We ran DFT (PBEsol) on CdBH5 in C2/c, No. 15 (on the lattice of ZnBH5) and found that its conduction-band effective mass is 0.58 m0.
When PbZnTe2 in R-3m (at 1.5 GPa) is calculated with DFT (PBEsol), the density of states within about 0.2 eV of the Fermi energy is 0.232 states/eV per atom and the average Fermi velocity is 6.335 10⁵ m/s.
When CoO (cobalt(II) oxide) in P42/mmc, No. 131 is calculated with AM05 (remark: doubtful), the net spin moment is 0.3 μB per atom.
We ran rVV10 on SnBiAs2 in R3m, No. 160 and found that its ΔE_f is 0.0 eV atom⁻¹.